According to r2SCAN+rVV10, MgHfCl6 (P-31c) has a net magnetic moment μ of 0.0 μ_B/atom.

At the r2SCAN level, B36Sc17Sn (R-3m, #166) shows a net magnetic moment μ of 0.0 μ_B/atom.